Simulation summary

Formula & Case & Method & Highest harmonic vibrational frequency [cm-1] \\
\hline
aqueous-phase [TaBr(OH)$_{4}$(H$_{2}$O)] & six-coordinate, distorted octahedral, singlet spin state & B3LYP-D4/C-PCM with no outer waters & 3843 \\
aqueous [Ce(C2H3O2)(H2O)7]²⁺ & tricapped trigonal prismatic, doublet, ligand bound by 2 carboxyl O; ligand, in any protonation state: acetate & B3LYP-D4/C-PCM with no outer waters & 3840 \\
[Al(HO$_{2}$)$_{2}$(H$_{2}$O)$_{4}$]⁺(aq) & octahedral, singlet, ligand bound by 2 O, protonated at O ×2; ligand, in any protonation state: peroxide & B3LYP-D4/C-PCM with no outer waters & 3807 \\
aqueous-phase [FeF(OH)(H$_{2}$O)$_{4}$] & octahedral geometry, quintet state & B3LYP-D4/C-PCM with no outer waters & 3838 \\
[Ga(NH$_{2}$OH)$_{2}$(H$_{2}$O)$_{4}$]3+ cation in aqueous media & octahedral, singlet, ligand bound by 2 O on N, protonated at amine N ×2; ligand, in any protonation state: hydroxylamine & B3LYP-D4/C-PCM with no outer waters & 3793 \\
aqueous [Zr(NO2)(OH)3(H2O)2] & distorted octahedral, singlet, ligand bound by 1 O; ligand, in any protonation state: nitrite & B3LYP-D4/C-PCM with no outer waters & 3842 \\
aqueous-phase [Ta(C$_{2}$H$_{4}$NO$_{2}$)(OH)$_{4}$] & distorted octahedral, singlet, ligand bound by 1 O on N and 1 carbonyl O, protonated at amide N; ligand, in any protonation state: acetohydroxamate & B3LYP-D4/C-PCM with no outer waters & 3832 \\
[Co(C$_{2}$H$_{8}$N$_{2}$)(OH)(H$_{2}$O)$_{2}$]⁺(aq) & trigonal bipyramidal, quartet, ligand bound by 2 amine N; ligand, in any protonation state: ethylenediamine & B3LYP-D4/C-PCM with no outer waters & 3838 \\